Calculated properties

compound & symmetry & method & bulk modulus [GPa] \\
\hline
C$_{14}$H$_8$Se$_2$ & P2$_1$/c & HSE06+D3(BJ) & 11 \\
caesium hexafluorouranate(V) & R-3 & SevenNet-0 (machine-learned potential) & 17 \\
K-Cd-Pb compound K$_2$CdPb & Cmcm & r²SCAN & 14 \\
rhodium cobalt germanide Rh$_2$CoGe & I4/mmm & PET-OMat-S (machine-learned potential) & 181 \\